First-principles data

pristine Cu(111), bis(cyclopentadienyl)nickel adsorbed on a full inhibitor layer of aniline (bound by aniline → C6H6N* + ½ H2; 5.4 per nm²), less one molecule per cell,, simulation cell cross-section 1.48 nm² by transition-state theory on optB88-vdW//r2SCAN+rVV10 (remark: not checked against measurements; with estimated vibrations) → Arrhenius activation energy of molecular desorption at 250 °C 0.61 eV, log10 of the rate constant for non-dissociative desorption in s⁻¹ at 150 °C 9.3, log10 of the rate constant for non-dissociative desorption in s⁻¹ at 250 °C 10.8, log10 of the rate constant for non-dissociative desorption in s⁻¹ at 350 °C 11.7
amorphous HfO2 with 6.7 OH per nm², reaction MoOCl4 → MoOCl4* (in which the surface's O-H bond parts), 1.19 nm² cell, gas at 10 Pa by transition-state theory on r2SCAN+rVV10 (remark: this method missed its lab check on sticking probabilities; a structure isn't fully relaxed; includes a rearrangement of the surface; its electronic state is in doubt; one patch of a glass that a learned potential made; other bonds change too; with estimated vibrations) → lg(r_net / s⁻¹) per site, competing pathways excluded, T = 150 °C -10.4, lg(r_net / s⁻¹) per site, competing pathways excluded, T = 250 °C -6.1, lg(r_net / s⁻¹) per site, competing pathways excluded, T = 350 °C -3.2, lg(r_net / s⁻¹) per site, competing pathways excluded, T = 450 °C -1.1
clean TiN (100) facet, reaction [CH3O3S]* + Mo(CO)6 → [CH3O3S]Mo(CO)5* + CO at a full inhibitor layer of methanesulfonic acid (bound by MeSO3H → CH3SO3* + ½ H2; 5.6 per nm²), simulation cell cross-section 1.78 nm² by r2SCAN+rVV10 → reacting Mo–O bond distance at the saddle point 3.26 angstrom, reacting Mo–C bond distance at the saddle point 3.24 angstrom
a-SiO2 (4.1 OH/nm²), reaction O-H* + Mn(iPr-amd)2 → O-Mn(iPr-amd)* + HiPr-amd (Mn(iPr-amd)2 = bis(N,N'-diisopropylacetamidinato)manganese), simulation cell cross-section 1.45 nm² by HSE06-D3(BJ)//r2SCAN+rVV10 (remark: not checked against measurements; one patch of a glass that a learned potential made; the slab has a lower form) → final-state energy with products adsorbed, relative to reactants at infinite separation -2.38 eV, reaction energy between isolated reactants and isolated products -0.51 eV, overall energy change from isolated reactants to isolated products (with annealing of the surface) -0.80 eV, energy cost of desorbing the volatile by-product 1.87 eV
bare W(110), reaction C2H6Si* → CH3* + CH3Si* at a full inhibitor layer of dichlorodimethylsilane (bound by SiMe2Cl2 → SiC2H6* + 2 Cl*; 2.0 per nm²), 1.48 nm² cell by transition-state theory on rev-vdW-DF2//r2SCAN+rVV10 (remark: r2SCAN+rVV10 missed its lab check on layers' densities and losses; other bonds change too; the products may lie far above their lowest places; with estimated vibrations) → common logarithm of the rate coefficient for the reverse process (per second) at 250 °C 8.7
bare Ru(0001), reaction C7H18NSi* → CH2* + C6H16NSi* at a full inhibitor layer of (diethylamino)trimethylsilane (bound by SiMe3(NEt2) → SiC7H18N* + ½ H2; 1.9 per nm²), 1.57 nm² cell by r2SCAN+rVV10 (remark: this method missed its lab check on layers' densities and losses) → activation energy barrier 0.26 eV
wurtzite CoO(0001) with 5.7 bridging OH per nm² (a model of native cobalt oxide), reaction C2H5O* + H2O → EtOH + OH* at a full inhibitor layer of ethanol (bound by EtOH + OH* → C2H5O* + H2O; 5.7 per nm²), in-plane cell area 1.40 nm², pressure of the gas 10 Pa by transition-state theory on optB88-vdW//r2SCAN+rVV10 (remark: r2SCAN+rVV10 missed its lab check on layers' densities and losses; includes a rearrangement of the surface; the loss may only thin the layer; the reference surface relaxed to a lower form; this method nearly closes the oxide's gap) → lg(r_net / s⁻¹) per site, competing pathways excluded, T = 150 °C 1.7, lg(r_net / s⁻¹) per site, competing pathways excluded, T = 250 °C 1.9, lg(r_net / s⁻¹) per site, competing pathways excluded, T = 350 °C 1.7, lg(r_net / s⁻¹) per site, competing pathways excluded, T = 450 °C 1.6
a-Al2O3 surface covered with fluorine at 7.2 atoms/nm², tricarbonyl(trimethylenemethane)ruthenium adsorbed on a full inhibitor layer of (dimethylamino)trimethylsilane (bound by SiMe3(NMe2) → SiMe3(NMe2)*; 0.9 per nm²), in-plane cell area 1.11 nm², pressure of the gas 10 Pa by transition-state theory on r2SCAN+rVV10 (remark: not checked against measurements; one patch of a glass that a learned potential made; the slab has a lower form; with estimated vibrations) → log10 of the fractional coverage of physisorbed or chemisorbed intact molecules in equilibrium with the gas at 250 °C, not counting reactions -5.8
bare Mo(110), reaction Ru(EtCp)(dmpd) → Ru(dmpd)* + EtCp* (Ru(EtCp)(dmpd) = (2,4-dimethylpentadienyl)(ethylcyclopentadienyl)ruthenium), 1.12 nm² cell, gas at 10 Pa by transition-state theory on r2SCAN+rVV10 (remark: this method missed its lab check on sticking probabilities; a higher saddle may lie on the way; crowded by its periodic images; the adsorbed molecule has a nearly broken bond; with estimated vibrations) → log10 of the first-order pre-exponential factor for reaction of the adsorbed species in s⁻¹ at 250 °C 12.8, base-10 logarithm of the unimolecular rate constant from the adsorbed state in s⁻¹ at 250 °C -6.1